Computed values

orthorhombic Cd4TeS3 in No. 31 by r2SCAN+rVV10 => lattice thermal conductivity in its best direction at 300 K by the Boltzmann equation in r2SCAN 4.24 W/(m K)
Mg2GaSbO6 in R3 by r2SCAN meta-GGA => lattice thermal conductivity in its best direction at 300 K by the Boltzmann equation in r2SCAN 13.64 W/(m K)
orthorhombic CsMgAlF6 in No. 74 by r2SCAN+rVV10 => lattice thermal conductivity in its best direction at 300 K by the Boltzmann equation in r2SCAN 3.08 W/(m K)
LiMgAlMo3O12 in P-1 by r2SCAN meta-GGA => lattice thermal conductivity in its best direction at 300 K by the Boltzmann equation in r2SCAN 1.89 W/(m K)
orthorhombic LaGaO3 in Pnma by r2SCAN meta-GGA => lattice thermal conductivity in its best direction at 300 K by the Boltzmann equation in r2SCAN 5.42 W/(m K)
monoclinic OsSbTe in No. 14 by r2SCAN+rVV10 => lattice thermal conductivity in its best direction at 300 K by the Boltzmann equation in r2SCAN 22.72 W/(m K)
rhombohedral Ca3ZnO4 in No. 167 by r2SCAN meta-GGA => lattice thermal conductivity in its best direction at 300 K by the Boltzmann equation in r2SCAN 2.34 W/(m K)
triclinic Rb2Pb2Pt2O7 in No. 2 by r2SCAN meta-GGA => lattice thermal conductivity in its best direction at 300 K by the Boltzmann equation in r2SCAN 4.20 W/(m K)
hexagonal Ba3BiBO3 in No. 194 by r2SCAN+rVV10 => lattice thermal conductivity in its best direction at 300 K by the Boltzmann equation in r2SCAN 1.89 W/(m K)
MgZn4Se5 in P3m1 by r2SCAN meta-GGA => lattice thermal conductivity in its best direction at 300 K by the Boltzmann equation in r2SCAN 13.69 W/(m K), mean lattice thermal conductivity with one isotope of each element at 300 K by the Boltzmann equation in r2SCAN 12.85 W/(m K), share of the heat-carrying phonons' scattering that is by four-phonon collisions at 300 K by the Boltzmann equation in r2SCAN 14.3 %, free path beyond which half of the heat is carried at 300 K by the Boltzmann equation in r2SCAN 80.5 nm, lattice thermal conductivity along a at 300 K by the Boltzmann equation in r2SCAN 13.69 W/(m K), lattice thermal conductivity along b at 300 K by the Boltzmann equation in r2SCAN 13.69 W/(m K)
orthorhombic PrAsTe in No. 62 by r2SCAN meta-GGA => lattice thermal conductivity in its best direction at 300 K by the Boltzmann equation in r2SCAN 6.35 W/(m K)
orthorhombic CaLu2O4 in No. 63 by r2SCAN meta-GGA => lattice thermal conductivity in its best direction at 300 K by the Boltzmann equation in r2SCAN 10.05 W/(m K)